Simulation summary

Crystal	Space group	Functional	Result
RuPaB₄	Cmmm	r2SCAN	E_f -0.66 eV per atom
V2RhPt5	Amm2	r2SCAN	Curie–Weiss θ 219 K
LuTlP₂S₆	P2₁	HSE06	calculated smallest valence-to-conduction band separation at the same k-point 3.33 eV; bandgap calculated with spin–orbit coupling (SOC) 3.07 eV; calculated lowest direct energy gap with spin–orbit effects 3.15 eV
Rh₄La₂CaAs₃	P4̄m2	r2SCAN	C_abs/V of a small sphere in water (400–700 nm) 11 μm²/μm³; C_abs/V of a small sphere in water (700–1350 nm) 4.4 μm²/μm³